DFT results

At the r2SCAN+SOC level, delta-HfN(001) (9.1 Å thick film) (remark: doubtful: it includes the strain energy of another functional's geometry) shows a γ_surf of 1.7 J m⁻².

At the PET-OMAD-S (machine-learned potential) level, 2H-Ag(0001) (7.3 Å thick film) shows a γ_surf of 1.0 J m⁻². When Ag (Fm-3m) is measured, the mean surface energy is 1.12 J/m² (solid at melting point).

According to Vashishta (force field), cristobalite SiO₂(100) [P4₁2₁2, No. 92] (5.0 Å thick film) (remark: doubtful: this method may have relaxed the cell to another structure than the given one) has a γ_surf of 0.4 J m⁻². In the lab, SiO2 (amorphous) shows a mean surface energy of 0.259 J/m² (296 K, surface in air, HF solution calorimetry).

At the PET-OMat-S (machine-learned potential) level, MgZnO₂(100) [Cmmm, No. 65] (3.9 Å thick film) shows a γ_surf of 2.5 J m⁻².

At the GGA-PBEsol level, rock salt CsCl(001) (10.3 Å thick film) shows a γ_surf of 0.1 J m⁻².

At the PET-OMAD-S (machine-learned potential) level, LiAlS₂(11-20) [R3m, No. 160] (7.6 Å thick film) shows a γ_surf of 0.4 J m⁻².

According to GGA-PBE, alpha-Ta(001) (8.3 Å thick film) has a γ_surf of 2.5 J m⁻². When Ta (Im-3m) is measured, the mean surface energy is 2.5 J/m² (solid-vapor, at the melting point).

According to AM05, In₆As₃SbP₂(10-10) [P31m, No. 157] (19.3 Å thick film) (remark: doubtful: it includes the strain energy of another functional's geometry) has a γ_surf of 0.5 J m⁻².

According to vdW-DF-cx, TiRh(11-20) [R-3m, No. 166] (8.8 Å thick film) (remark: doubtful: it includes the strain energy of another functional's geometry) has a γ_surf of 2.2 J m⁻².

At the LDA level, C54 TiSi₂(001) [Fddd, No. 70] (6.4 Å thick film) (remark: doubtful: it includes the strain energy of another functional's geometry) shows a γ_surf of 2.3 J m⁻².

According to MACE-MPA-0 (machine-learned potential), Li₂GaAlO₄(010) [C2/m, No. 12] (4.3 Å thick film) has a γ_surf of 1.8 J m⁻².

At the WC level, alpha-LiGaO₂(11-20) (5.8 Å thick film) (remark: doubtful: it includes the strain energy of another functional's geometry) shows a γ_surf of 1.8 J m⁻².